Simulation summary

manganese-doped ZnO, hexagonal BN-like polymorph with planarity enforced, 25% cation-site doping (cell and ions relaxed to zero stress, single Zn₃₆Mn₁₂O₄₈ SQS cell) was studied in r2SCAN+rVV10, where its effective coordination number (ECN) of Zn equals 4.4, its mean interatomic distance from Zn to its bonded neighbors equals 2.032 angstrom, its effective coordination number (ECN) of Mn equals 4.8, its mean interatomic distance from Mn to its bonded neighbors equals 2.102 angstrom, its effective coordination number (ECN) of O equals 4.5 and its mean interatomic distance from O to its bonded neighbors equals 2.049 angstrom.